Calculated properties

An In atom (bonded to 6 O at 2.10 to 2.24 Å) in amorphous InGaZnO4 (cooled at 3 K/ps) (defect-free, quenched sample 4) was studied in HSE06 on r2SCAN geometries (remark: such values missed their lab check, which had only other elements; a learned potential made the glass; the sign means little, as η is near 1), where its quadrupole coupling constant C_Q of ¹¹⁵In equals -140 MHz. An In atom (bonded to 6 O at 2.09 to 2.38 Å) in amorphous In-Ga-Zn oxide (In:Ga:Zn = 2:2:1) (defect-free, quenched sample 4) was studied in HSE06 on r2SCAN geometries (remark: such values missed their lab check, which had only other elements; a learned potential made the glass), where its quadrupole coupling constant C_Q of ¹¹⁵In equals -201 MHz. Within LAK on r2SCAN geometries, an In atom (bonded to 5 O; 3.06 Å from the defect) at interstitial H (charge +1; as a hydroxyl; nearest metals Ga at 2.4 Å, In at 2.6 Å, In at 2.9 Å, In at 3.1 Å and In at 3.3 Å) in amorphous In-Ga-Zn-O (In:Ga:Zn = 10:1:1) (remark: such values missed their lab check, which had only other elements; a learned potential made the glass; includes a lasting rearrangement of the glass) is found to have a quadrupole coupling constant C_Q of ¹¹⁵In of -199 MHz. Within r2SCAN with semicore states, an In atom (bonded to 5 O at 2.06 to 2.38 Å) in amorphous In-Ga-Zn-O (In:Ga:Zn = 1:1:4) (undefected host, quenched structure no. 1) (remark: such values missed their lab check, which had only other elements; a learned potential made the glass) is found to have a quadrupole coupling constant C_Q of ¹¹⁵In of 155 MHz. Within HSE06 on r2SCAN geometries, an In atom (with a share of the trapped electrons; neighbours O at 2.16, 2.23, 2.37 and 2.38 Å; nearest metal In at 2.97 Å; 3.39 Å from the defect) at interstitial H (charge -1; as a hydroxyl; nearest metals In at 2.4 Å, Zn at 2.6 Å, In at 2.8 Å, In at 2.8 Å and In at 3.1 Å) in amorphous In-Ga-Zn-O (In:Ga:Zn = 4:1:1) (remark: such values missed their lab check, which had only other elements; a learned potential made the glass; metals trap two of the electrons, and in HSE06 such forms are almost never as stable as charge +1; includes a lasting rearrangement of the glass; the sign means little, as η is near 1) is found to have a quadrupole coupling constant C_Q of ¹¹⁵In of -238 MHz and a quadrupole asymmetry parameter η of 0.96. Within LAK on r2SCAN geometries, an In atom (bonded to 5 O at 2.08 to 2.21 Å) in amorphous ternary oxide containing indium and zinc in a mole ratio of 2 to 1 (undefected host, quenched structure no. 2) (remark: such values missed their lab check, which had only other elements; a learned potential made the glass) is found to have a quadrupole coupling constant C_Q of ¹¹⁵In of 211 MHz. Within r²SCAN, an In atom (bonded to 6 O; 3.28 Å from the defect) at interstitial H (charge -1; as H on metal; nearest metals Ga at 1.7 Å, In at 2.0 Å, Ga at 2.7 Å, In at 3.3 Å and In at 3.3 Å) in amorphous In-Ga oxide (In:Ga = 1:1) (remark: such values missed their lab check, which had only other elements; a learned potential made the glass; usually not the lowest form at this charge; the sign means little, as η is near 1) is found to have a quadrupole coupling constant C_Q of ¹¹⁵In of 190 MHz and a quadrupole asymmetry parameter η of 0.95. Within LAK on r2SCAN geometries, an In atom (bonded to 6 O; 3.95 Å from the defect) at an O vacancy holding two H (charge +2; as one H on metal and a hydroxyl; the missing O was bonded to 1 In and 3 Zn; nearest metals Zn at 2.0 Å, Zn at 2.3 Å, Zn at 2.4 Å, In at 2.4 Å and Zn at 3.2 Å) in amorphous ternary oxide containing indium and zinc in a mole ratio of 1 to 3 (remark: such values missed their lab check, which had only other elements; a learned potential made the glass) is found to have a quadrupole coupling constant C_Q of ¹¹⁵In of -125 MHz. Within LAK on r2SCAN geometries, an In atom (bonded to 6 O at 2.12 to 2.38 Å) in amorphous In-Ga-Zn-O (In:Ga:Zn = 5:1:3) (undefected host, quenched structure no. 3) (remark: such values missed their lab check, which had only other elements; a learned potential made the glass) is found to have a quadrupole coupling constant C_Q of ¹¹⁵In of -173 MHz. An In atom (bonded to 6 O; 3.89 Å from the defect) at interstitial H (charge -1; as a hydroxyl; nearest metals Zn at 2.5 Å, Ga at 2.6 Å, Zn at 2.6 Å, Zn at 2.6 Å and In at 2.7 Å) in amorphous In-Ga-Zn oxide (In:Ga:Zn = 3:1:2) was studied in LAK on r2SCAN geometries (remark: such values missed their lab check, which had only other elements; a learned potential made the glass; it may ionize in a larger cell; metals trap two of the electrons, and in HSE06 such forms are almost never as stable as charge +1; includes a lasting rearrangement of the glass; the sign means little, as η is near 1), where its quadrupole coupling constant C_Q of ¹¹⁵In equals 168 MHz. Within HSE06 on r2SCAN geometries, an In atom (bonded to 6 O at 2.07 to 2.23 Å) in amorphous ternary oxide containing indium and gallium in a mole ratio of 2 to 1 (undefected host, quenched structure no. 2) (remark: such values missed their lab check, which had only other elements; a learned potential made the glass; the sign means little, as η is near 1) is found to have a quadrupole coupling constant C_Q of ¹¹⁵In of -168 MHz. Within LAK on r2SCAN geometries, an In atom (bonded to 5 O; to 6 O without the defect; 2.37 Å from the defect) at an O vacancy holding one H (charge +1; as H on metal; the missing O was bonded to 3 In and 1 Ga; nearest metals Ga at 1.8 Å, In at 2.4 Å, In at 2.5 Å, In at 2.5 Å and Ga at 3.6 Å) in amorphous In-Ga-Zn-O (In:Ga:Zn = 2:1:2) (remark: such values missed their lab check, which had only other elements; a learned potential made the glass) is found to have a quadrupole coupling constant C_Q of ¹¹⁵In of 112 MHz. Within r2SCAN with semicore states, an In atom (bonded to 6 O at 2.05 to 2.38 Å) in amorphous In-Ga-Zn-O (In:Ga:Zn = 2:1:3) (undefected host, quenched structure no. 1) (remark: such values missed their lab check, which had only other elements; a learned potential made the glass; the sign means little, as η is near 1) is found to have a quadrupole coupling constant C_Q of ¹¹⁵In of -327 MHz. An In atom (bonded to 4 O at 2.01 to 2.12 Å) in amorphous In-Ga-Zn-O (In:Ga:Zn = 1:3:2) (undefected host, quenched structure no. 1) was studied in LAK on r2SCAN geometries (remark: such values missed their lab check, which had only other elements; a learned potential made the glass), where its quadrupole coupling constant C_Q of ¹¹⁵In equals -274 MHz. An In atom (bonded to 6 O at 2.10 to 2.40 Å) in amorphous ternary oxide containing indium and gallium in a mole ratio of 3 to 1 (undefected host, quenched structure no. 4) was studied in LAK on r2SCAN geometries (remark: such values missed their lab check, which had only other elements; a learned potential made the glass; the sign means little, as η is near 1), where its quadrupole coupling constant C_Q of ¹¹⁵In equals 217 MHz. An In atom (bonded to 6 O; to 5 O without the defect; 3.93 Å from the defect) at interstitial H (charge -1; as H on metal; nearest metals In at 1.9 Å, Ga at 2.0 Å, Ga at 2.1 Å, Ga at 2.8 Å and Zn at 3.4 Å) in amorphous In-Ga-Zn oxide (In:Ga:Zn = 4:2:3) was studied in HSE06 on r2SCAN geometries (remark: such values missed their lab check, which had only other elements; a learned potential made the glass; usually not the lowest form at this charge), where its quadrupole coupling constant C_Q of ¹¹⁵In equals 255 MHz. Within r2SCAN with semicore states, an In atom (bonded to 6 O at 2.15 to 2.27 Å) in amorphous In-Ga-Zn oxide (In:Ga:Zn = 2:1:1) (defect-free, quenched sample 7) (remark: such values missed their lab check, which had only other elements; a learned potential made the glass) is found to have a quadrupole coupling constant C_Q of ¹¹⁵In of -144 MHz. Within HSE06 on r2SCAN geometries, an In atom (neighbours O at 2.13, 2.24, 2.24, 2.24 and 2.36 Å; H at 1.78 Å; nearest metal In at 3.16 Å; 1.78 Å from the defect) at an O vacancy holding two H (charge 0; as two H on metals; the missing O was bonded to 4 In; nearest metals In at 1.8 Å, In at 2.4 Å, In at 2.5 Å, In at 3.1 Å and In at 3.7 Å) in amorphous In2O3 (remark: such values missed their lab check, which had only other elements; a learned potential made the glass) is found to have a quadrupole coupling constant C_Q of ¹¹⁵In of -281 MHz and a quadrupole asymmetry parameter η of 0.50. An In atom (bonded to 5 O; 3.92 Å from the defect) at interstitial H (charge -1; as H on metal; nearest metals Zn at 1.7 Å, In at 1.9 Å, Zn at 2.5 Å, Ga at 3.0 Å and In at 3.1 Å) in amorphous In-Ga-Zn oxide (In:Ga:Zn = 3:1:1) was studied in LAK on r2SCAN geometries (remark: such values missed their lab check, which had only other elements; a learned potential made the glass; usually not the lowest form at this charge), where its quadrupole coupling constant C_Q of ¹¹⁵In equals -373 MHz. Within HSE06 on r2SCAN geometries, an In atom (bonded to 6 O; 3.26 Å from the defect) at interstitial H (charge -1; as H on metal; nearest metals In at 2.0 Å, In at 2.0 Å, In at 2.7 Å, In at 3.1 Å and In at 3.2 Å) in amorphous ternary oxide containing indium and zinc in a mole ratio of 5 to 1 (remark: such values missed their lab check, which had only other elements; a learned potential made the glass; usually not the lowest form at this charge; includes a lasting rearrangement of the glass) is found to have a quadrupole coupling constant C_Q of ¹¹⁵In of -186 MHz. An In atom (bonded to 6 O; 3.46 Å from the defect) at interstitial H (charge +1; as a hydroxyl; nearest metals Zn at 2.3 Å, Zn at 2.5 Å, In at 2.7 Å, Zn at 2.7 Å and In at 2.9 Å) in amorphous In-Zn oxide (In:Zn = 1:1) was studied in LAK on r2SCAN geometries (remark: such values missed their lab check, which had only other elements; a learned potential made the glass; includes a lasting rearrangement of the glass), where its quadrupole coupling constant C_Q of ¹¹⁵In equals 273 MHz. Within LAK on r2SCAN geometries, an In atom (with a share of the trapped electrons; neighbours O at 2.27, 2.28, 2.51 and 2.64 Å; nearest metal In at 2.96 Å; 1.62 Å from the defect) at an O vacancy (charge 0; the missing O was bonded to 2 In and 1 Zn; nearest metals In at 1.6 Å, In at 2.3 Å, Ga at 2.8 Å, Zn at 2.9 Å and Ga at 3.4 Å) in amorphous In-Ga-Zn-O (In:Ga:Zn = 3:2:1) (remark: such values missed their lab check, which had only other elements; a learned potential made the glass) is found to have a quadrupole coupling constant C_Q of ¹¹⁵In of 237 MHz and a quadrupole asymmetry parameter η of 0.49.